| compound | symmetry | system | functional | remark | result |
|---|---|---|---|---|---|
| Ti3Sn7O20 | Cmmm, No. 65 | F atom occupying an O lattice site, 8o site at (0.2, 0, 0.3) | r²SCAN with HSE06 band edges | further charges may be stable | zero phonon line (hole capture at charge 0) 3.19 eV; relaxation energy (hole capture at charge 0) 0.75 eV; mean phonon energy (hole capture at charge 0) 80 meV; lower bound on the Huang Rhys factor (hole capture at charge 0) 9.4; classical barrier to nonradiative capture (hole capture at charge 0) 1.98 eV; emission peak if radiative (hole capture at charge 0) 2.44 eV |
| Ca6Te5Se(131) surface | C2/m, No. 12 | top layer Ca6Te5Se, then Ca6Te5Se | r²SCAN+rVV10 | - | surface energy 0.47 J/m2 |
| Ga2SbSe4 | P4/nnc, No. 126 | F atom occupying a Se lattice site, at the allowed chemical potentials that minimize its formation energy | r²SCAN+rVV10 with HSE06 band edges | - | formation energy with Fermi level in mid gap 1.28 eV |
| OsSbSe | P21/c, No. 14 | Os monovacancy | HSE | further charges may be stable | transition level above valence band (-2/-3) 1.39 eV; transition level below conduction band (-2/-3) 0.40 eV; transition level above valence band (-3/-4) 1.56 eV; transition level below conduction band (-3/-4) 0.24 eV |
| cubic perovskite LaCrO3(211) surface | - | top layer a half layer of O, then LaCrO | r²SCAN+U | - | outer atoms move out from slab middle (O) 0.30 Å |
| Cu2HgSnTe2S2 | C2 | (001) surface, ending in half a plane of Hg over Te | r²SCAN+rVV10 | - | surface energy 0.49 J/m2 |
| Mg3P2 | Ia-3, No. 206 | Mg monovacancy | r²SCAN with HSE06 band edges | further charges may be stable | unpaired electrons (charge +4) 0.00; unpaired electrons (charge +3) 1; unpaired electrons (charge -1) 1; unpaired electrons (charge -2) 0.00 |
| CaPtSi(110) surface | P213, No. 198 | top layer 2 Ca, then CaPtSi and, on the other side, top layer CaPtSi, then PtSi | r²SCAN | - | mean surface energy 1.25 J/m²; mean tensile surface stress averaged over directions -0.1 N/m |
| Zr5Ge3N(0001) surface | P63/mcm, No. 193 | top layer 2 Zr (out of Zr2N), then Zr3Ge3 | r²SCAN | - | work function 2.73 eV |
| LaIrSi(111) surface | P213, No. 198 | top layer La, then Si | r²SCAN | - | work function 3.75 eV |
| Fe0.733Co0.267Ti2S4 | C2/m, No. 12 | random substitutional alloy | r²SCAN | One of its two starts of the spins gave no result, and may have been far lower, so its energies are only upper limits | mixing energy 0.9 meV/atom; interaction parameter 0.031 eV per shared site; net spin moment 0.27 μB/atom; density 3.97 g/cm³; volume above Vegard's law 0.1 % |
| Mg4TeSe2S | P-4m2, No. 115 | S monovacancy | HSE | further charges may be stable | transition level above valence band (+2/0) 1.27 eV; transition level below conduction band (+2/0) 1.60 eV |
| YAgTe2 | P-421m, No. 113 | Ag monovacancy, at the allowed chemical potentials that minimize its formation energy | r²SCAN+rVV10 with HSE06 band edges | - | formation energy with Fermi level at valence band top (charge 0) 0.77 eV; formation energy with Fermi level at valence band top (charge -1) 0.79 eV |
| Y3Ir2 | I4/mcm, No. 140 | - | r²SCAN | - | states at Fermi level with spin-orbit coupling 0.57 per eV per atom; cohesive energy with spin-orbit coupling 5.80 eV/atom |
| Sr6Sc2Al4O15 | C2, No. 5 | F atom occupying an O lattice site, Wyckoff 4c, x = 0.07, y = 0.61, z = 0.69, in the chemical potential limit that most favors the defect | r²SCAN with HSE06 band edges | further charges may be stable | formation energy with Fermi level in mid gap -0.74 eV |
| WMoSe4 | Cmm2, No. 35 | W-on-Mo antisite, at the allowed chemical potentials that minimize its formation energy | r²SCAN+rVV10 with HSE06 band edges | - | formation energy with Fermi level at valence band top (charge 0) 0.04 eV |
| AgCd2InSe4 | I-42m | (101) surface, ending in half a plane of Ag over Se | r²SCAN+rVV10 | - | tensile surface stress averaged over directions 0.0 N/m |
| Ba2CaC6O6N6 | R-3, No. 148 | neutral Ba monovacancy, Ba-rich regime | r²SCAN | - | unrelaxed formation energy 11.79 eV; change of net moment 2 μB |
| scheelite-type KTcO4 | I41/a, No. 88 | Sr atom occupying a K lattice site, at the allowed chemical potentials that minimize its formation energy | r²SCAN with HSE06 band edges | further charges may be stable; Its formation energy is below zero at every Fermi level, so either the crystal takes up this defect in bulk, or a competing phase that would limit it isn't listed | formation energy with Fermi level at valence band top (charge +1) -3.75 eV; formation energy with Fermi level at valence band top (charge 0) -0.44 eV |
| Y2(CO3)3(111) surface | I213, No. 199 | top layer 3 O, then 3 O, 3 O and 3 C, from the bulk band edges | HSE | - | electron affinity 1.29 eV |
| SrSiTeO6(0001) surface | P312, No. 149 | top layer a half layer of Sr, then 3 O | r²SCAN | - | outer atoms move out from slab middle (Sr) -0.43 Å |
| RhAuIn4(101) surface | P4/mmm, No. 123 | top layer In, then In and RhAu | r²SCAN | - | surface energy 0.80 J/m2 |
| Sc4RhPt2Zn(01-12) surface | R-3m, No. 166 | top layer a half layer of Pt, then 2 Sc | r²SCAN | - | surface energy 1.52 J/m2 |
| zinc-blende SiGe | F-43m | Sb on Si's site next to a vacancy of Si, an ordered alloy | r²SCAN | Sb_Si–v_Si(+1) can rearrange into a lower defect; Sb_Si–v_Si can rearrange into a lower defect | binding energy (positive if they attract) (Sb_Si(+1) + v_Si(0) → Sb_Si–v_Si(+1)) 0.39 eV |
| CaTe2O5 | P21/c, No. 14 | Te-on-Ca antisite | HSE | - | transition level above valence band (-1/-2) 3.56 eV; transition level below conduction band (-1/-2) 1.15 eV |
| Bi2RuO6(001) surface | C2/m, No. 12 | top layer Bi, then O, from the bulk band edges | r²SCAN | - | electron affinity 4.44 eV |
| AgIn3P2Se2 | P-4m2, No. 115 | In-on-Ag antisite, at the allowed chemical potentials that minimize its formation energy | r²SCAN+rVV10 with HSE06 band edges | further charges may be stable | formation energy with Fermi level in mid gap 0.05 eV |
| Ta2NbMoB4(102) surface | Amm2, No. 38 | top layer Nb, then 2 B | r²SCAN | - | work function 4.30 eV |
| MnCo2Ga4 | P4/mmm, No. 123 | dilute Si impurity | r²SCAN | it replaces Ga | heat of solution at saturation 0.75 eV; change of volume -3.8 Å³ per solute atom |
| ScNi4Sn(100) surface | F-43m, No. 216 | top layer a half layer of Sc, then 2 Ni | r²SCAN | - | surface energy 1.76 J/m2 |
| C14H13N5OZn | P-1, No. 2 | neutral C monovacancy, C-rich chemical potentials, position 2i, (x, y, z) = (0.35, 0.35, 0.5) | r²SCAN+rVV10 | - | change of net moment 0.0 μB |
| AgCuGa2Se4 | I-4, No. 82 | Si atom occupying a Ga lattice site, Wyckoff site 2b, x = 0, y = 0, z = 0.5, growth conditions minimizing the defect formation energy | r²SCAN with HSE06 band edges | - | formation energy with Fermi level in mid gap 0.42 eV |